Computed values

At the PBEsol level, substitutional calcium on the lanthanum site (Ca_La) in tetragonal La4AgGa in P4/mcc, tetragonal (substitution level 1/16) shows a substitution energy E_sub of 0.2 eV.